Calculated properties

Task: estimate the HSE result for wurtzite AlN (P63mc).
Answer: theoretical direct gap Eg,dir 5.343 eV
As measured, it has a band gap of 6.2 eV (wurtzite, 298 K).

Q: What does GGA-PBEsol give for 2H-copper(I) aluminate?
A: The theoretical direct gap Eg,dir is 2.503 eV.